First-principles data

r2SCAN ΔSCF on r2SCAN+rVV10 geometries run on a-Al2O3 with OH coverage of 7.2 nm⁻², C atom (bonded to 3 H and C; C-C 1.49 Å) of intact adsorbed acetone, coverage 0.90 per nm² (remark: not checked against measurements; one small patch, and a learned potential made the glass; the surface is metastable, as it has a lower form) finished: core-level C 1s binding-energy shift (relative to C bonded to 3 H and C in gaseous acetone) = 0.46 eV, initial-state part of the C 1s shift (relative to C bonded to 3 H and C in gaseous acetone) = 1.23 eV, final-state (screening) part of the C 1s shift (relative to C bonded to 3 H and C in gaseous acetone) = -0.77 eV
PBEsol ΔSCF on r2SCAN+rVV10 geometries run on pristine TiN(100), C atom (in C3H5O2; bonded to 2 O and C) of reacted EtCOOH (split into C3H5O2 (on Ti) and H (on Ti)), coverage 0.86 per nm² (remark: not checked against measurements; other products may be lower) finished: shift in carbon 1s binding energy from that of C bonded to 2 O and C in propionic acid vapor, once the pre-adsorption surface work function is added = -4.48 eV
PBEsol ΔSCF on r2SCAN+rVV10 geometries run on O-covered Ir(111) (0.25 ML, fcc sites, 2×2), C atom (bonded to H, N and C; one of 2 alike) of intact adsorbed pyridine, coverage 0.98 per nm² (remark: not checked against measurements; at best metastable, as a reacted form is lower) finished: core-level C 1s binding-energy shift (relative to C bonded to H, N and C in gaseous pyridine, after adding the adsorbate-free surface's work function) = -0.73 eV
PBEsol ΔSCF on r2SCAN+rVV10 geometries run on β-Si3N4(0001) slab terminated by 6.0 NH2 and 6.0 NH per square nanometer of surface, C atom (in C5H5Ru; bonded to H, 2 C and Ru; one of 5 alike) of the adsorbed product of the step N-H* + RuCp2 → N-Ru(C5H5)* + CpH, coverage 0.67 per nm² (remark: not checked against measurements; the product may have lower forms) finished: core-level C 1s binding-energy shift (relative to C bonded to H, 2 C and Ru in gaseous RuCp2) = -1.24 eV